DFT results

We ran r²SCAN+rVV10 on Pb3Po2At2 in C2/m and found that its Pb 6s PDOS per atom integrated over occupied states is 2.0, its occupied Pb 6s band center relative to the valence band maximum is -7.93 eV, its Pb 6p PDOS per atom integrated over occupied states is 1.8, its occupied Pb 6p band center relative to the valence band maximum is -2.99 eV, its Po 6p PDOS per atom integrated over occupied states is 4.3 and its occupied Po 6p band center relative to the valence band maximum is -1.85 eV.
When tetragonal Y3Ni2Ru intermetallic in No. 123 is calculated with DFT (r2SCAN), the unscreened Drude plasma energy is 4.44 eV, the lowest principal unscreened plasma frequency is 3.95 eV, the lowest plasmon energy is 10.59 eV, the Q_LSP (−ε′/ε″) at 633 nm is 0.31, the absorptance averaged over the solar spectrum in the opaque limit is 41 % and the daylight transmittance of a 10 nm film is 35 %.
When YAgZnF6 in P-31c is calculated with hybrid DFT (HSE06), the calculated minimum direct band gap is 4.60 eV and the calculated Eg (with SOC) is 4.51 eV.
When monoclinic thallium uranium chloride TlUCl6 in No. 12 is calculated with r²SCAN+rVV10, the energy above the convex hull is 0.0 meV/atom, the cohesive energy (E_coh) is 3.87 eV atom⁻¹, the density is 4.58 g/cm3 and the formation energy with SOC is -1.828 eV atom⁻¹.
We ran r²SCAN+U+rVV10 shifted to the HSE06 gap on triclinic NaFe2(SO3)2(OH)·H2O in No. 2 and found that its refractive index in the long-wavelength limit is 1.72, its clamped-ion dielectric permittivity ε(∞) is 2.97, its index of refraction at 589 nm is 1.75, its zero-frequency electronic birefringence Δn(0) is 0.098, its Δn(589 nm) is 0.106 and its Abbe coefficient is 40.
When iridium-193 Mössbauer spectra of tetragonal Y4RhIr3 intermetallic in No. 123 is calculated with DFT (r2SCAN), the average isomer shift relative to Ir metal is 1.48 mm/s.
When tetragonal palladium germanide Pd2Ge in No. 129 is calculated with DFT (r2SCAN), the formation energy from the elements is -0.47 eV atom⁻¹.
We ran r²SCAN+rVV10 on orthorhombic strontium magnesium antimonide Sr2MgSb2 in No. 36 and found that its energy above the convex hull is 0.0 meV/atom, its cohesive energy (E_coh) is 3.38 eV atom⁻¹, its density is 4.36 g/cm3 and its formation energy with SOC is -1.123 eV atom⁻¹.